1. amorphous SiO$_2$ surface with an OH density of 4.1 nm⁻², etch step (*O)3SiF + HF(g) → (*O)2SiF2 + *OH (HF breaking the Si-O back bond), at a site where one Si atom starts bonded to F at 1.58, O at 1.60, O at 1.61, O at 1.63 Å, 1.45 nm² cell: ωB97M-V//r2SCAN+rVV10 (remark: r2SCAN+rVV10 missed its lab check on barriers; one patch of a glass that a learned potential made; one site of one small amorphous model; the reference surface relaxed to a lower form; the surface is metastable, as it has a lower form) activation energy E$_a$, referenced to the adsorbed state 1.32 eV, relative energy of the transition state, with the separated reactants as zero 0.88 eV, E$_b$,rev 2.21 eV
2. clean Mo(110) surface, reaction Ti(NMe2)4 → Ti(NMe2)3* + NMe2* (Ti(NMe2)4 = tetrakis(dimethylamido)titanium), 1.12 nm² cell: RPBE//r2SCAN+rVV10 (remark: not checked against measurements) final-state energy with products adsorbed, relative to reactants at infinite separation 0.37 eV
3. reaction Mo((CH3)3CN)(NH3)* → Mo((CH3)3CN)(NH2)* + H* on Mo/N-terminated β-Mo2N(001): harmonic transition-state theory on r2SCAN+rVV10//rev-vdW-DF2 (remark: the same calculation in rev-vdW-DF2 missed its lab check on barriers; the program warned about an electronic state) base-10 logarithm of the forward reaction rate constant in s⁻¹ at 200 °C 10.8, base-10 logarithm of the forward reaction rate constant in s⁻¹ at 300 °C 11.1, base-10 logarithm of the forward reaction rate constant in s⁻¹ at 400 °C 11.3, lg(k$_{rev}$/s⁻¹) at 300 °C, site-normalised, unit coverages -2.9
4. bare Ta(110), ordered monolayer of the thiol C4H10S (R-SH → RS* + ½ H2, R = butyl), 4.35 molecules per nm², 1 per cell: BEEF-vdW on rev-vdW-DF2 geometries (remark: this kind of calculation missed its lab check; such changes were mostly too negative) overlayer-induced change in work function ΔW -2.34 eV